Computed values

a-HfTiOx (Hf:Ti = 86:14) | r2SCAN+rVV10 (remark: a learned potential made the glass; this method failed its lab check; its conductivities tend to be low) | Allen-Feldman thermal conductivity at 300 K 0.874 W/(m K) | thermal diffusivity at 300 K 0.335 mm²/s
amorphous Sn65Ga35 oxide | r2SCAN+rVV10 (remark: a learned potential made the glass) | harmonic heat capacity (500 K) 0.478 J/(g K) | harmonic heat capacity (600 K) 0.495 J/(g K)
a-In0.64Ga0.23Hf0.13O1.56 | r2SCAN+rVV10 (remark: a learned potential made the glass) | electronic dielectric constant 4.24 | static dielectric constant 16.7
a-HfZrTiOx (Hf:Zr:Ti = 76:14:10) | r2SCAN with HSE06's shift (remark: a learned potential made the glass) | calculated Tauc gap 4.508 eV | refractive index at 633 nm 2.132
amorphous Si66Al34 oxynitride with 65% N | r2SCAN+rVV10 (remark: a learned potential made the glass; this method failed its lab check; its conductivities tend to be low) | Allen-Feldman thermal conductivity (600 K) 1.69 W/(m K)
a-Sn0.66Zn0.27Hf0.07O1.73 | r2SCAN+rVV10 (remark: a learned potential made the glass) | electronic dielectric constant 4.29 | static dielectric constant 15.3
amorphous Ge43Ag19Te38 | r2SCAN+rVV10 (remark: a learned potential made the glass; this method failed its lab check; its conductivities tend to be low) | Allen-Feldman thermal conductivity at 300 K 0.187 W/(m K) | thermal diffusivity at 300 K 0.125 mm²/s
amorphous aluminum silicon oxynitride (Al0.95Si0.05O1.053N0.315) | r2SCAN with HSE06's shift (remark: a learned potential made the glass) | calculated Tauc gap 4.837 eV | refractive index at 633 nm 1.764
amorphous Al2O3, Ca on Al's site, mean over sites | HSE06 (remark: this method failed its lab check; a learned potential made the glass; the carrier often lies away from the defect) | transition level above valence band (0/-1) 1.30 eV | transition level below conduction band (0/-1) 4.16 eV
amorphous Cu64La23Al13 | r2SCAN (remark: a learned potential made the glass) | density 6.97 g/cm³
Mg0.7Cu0.21Au0.09 metallic glass | r2SCAN (remark: a learned potential made the glass; not converged) | thermopower at 300 K -0.3 μV/K
a-ZrSiOx (Zr:Si = 79:21) | r2SCAN+rVV10 (remark: a learned potential made the glass) | harmonic heat capacity (100 K) 0.188 J/(g K) | harmonic heat capacity (150 K) 0.296 J/(g K) | harmonic heat capacity (200 K) 0.381 J/(g K) | harmonic heat capacity (250 K) 0.444 J/(g K) | harmonic heat capacity (300 K) 0.492 J/(g K) | harmonic heat capacity (400 K) 0.555 J/(g K)